DFT-r2SCAN gives AgVTeO6 (P-31c) a computed energy gap of 0.16 eV.